rMS-RPBEl gives GdO2 (space group C2/m, monoclinic) a magnetization M of 2.33 μB per atom.